Simulation summary

[harmonic transition-state theory on optB88-vdW//rev-vdW-DF2] reaction Ru(C2H4)Cp(CO)2* → RuCp(CO)2* + C2H4* on Ru(0001) (remark: the same calculation in rev-vdW-DF2 missed its lab check on barriers; the barrier may be far too high, as the path may not begin at the reactant's lowest pose): log10 kf(200 °C) in s⁻¹ = -1.0, log10 kf(300 °C) in s⁻¹ = 1.3, log10 kf(400 °C) in s⁻¹ = 2.9, log10 of the site-normalized backward rate constant in s⁻¹ at unit coverages, 300 °C = 1.4